Simulation summary

HSE06 predicts that Sc2GaAlN4 [P4/mmm] (at 3 GPa) has a calculated direct band gap of 1.920 eV.